Task: estimate the PET-OMAD-S (machine-learned potential) result for GaGeSb in R-3m.
Answer: bulk modulus B 50 GPa

Q: What does PBEsol give for CsCl-type RhIn in Pm-3m?
A: The ⟨vF⟩ is 3.790 10⁵ m/s.

Q: What does PET-OMat-S (machine-learned potential) give for WNiB in Cmcm?
A: The min. optical phonon freq. at Γ (imag. as negative) is 142.2 cm^-1.

Task: estimate the PET-OMat-S (machine-learned potential) result for CaNi3Zn2 in P6/mmm.
Answer: elastic tensor component C44 57.18 GPa, VRH Poisson's ratio 0.280, longitudinal sound speed in the polycrystalline material 5.227 km/s, vt (polycrystal) 2.889 km/s and Debye temperature (elastic) 388.6 K

Q: What does r²SCAN give for Ba2Cu intermetallic in P-3m1?
A: The product of resistivity and electron mean free path in the ab plane is 25.67 10⁻¹⁶ Ω m² and the out-of-plane (c-axis) ρλ product is 21.63 10⁻¹⁶ Ω m².

Task: estimate the r²SCAN result for MoNi2 intermetallic in P6/mmm.
Answer: Debye temperature (elastic) 462.4 K

Q: What does r2SCAN+D3(BJ) give for LaAu4Zn in F-43m?
A: The average volume per atom is 20.1 A^3/atom.

Q: What does r2SCAN+D3(BJ) give for Ag2HgSiSeTe3 in Cm (remark: doubtful)?
A: The electron band mass is 0.11 m_e.